Calculated properties

| compound | symmetry | functional | remark | highest-frequency Γ mode without LO–TO splitting [cm⁻¹] |
|---|---|---|---|---|
| VCu2 | P6/mmm, #191 | SevenNet-0 (machine-learned potential) | without LO-TO splitting | 264 |